Calculated properties

SiO₂/Si₀.₅Ge₀.₅(001) strained to Si, Si dangling bond (backed by two Si and one Ge, a centre of the Pb family) near the interface, 0.9 Å into the Si0.5Ge0.5 from interface 1, total charge 0, reaction: Si• + HF → Si-F + H by r2SCAN + transition-state theory with a kT/h prefactor (remark: one path at one site in one model; the released atom ends up bonded, not free; an end point may not be fully relaxed; more than one step, with one saddle converged; not checked against measurements) -> log10 of the zero-point-corrected forward rate per second (at 125 °C) -1.3, log10 of the zero-point-corrected forward rate per second (at 400 °C) 4.8